Calculated properties

Crystal & Symmetry & Functional & Remark & Relative energy E_rel (reference: R3m ordering) [meV/atom] \\
\hline
BeRb4AsP & P1 & r²SCAN+D3(BJ)-ATM & doubtful: it includes the strain energy of another functional's geometry & 0.181 \\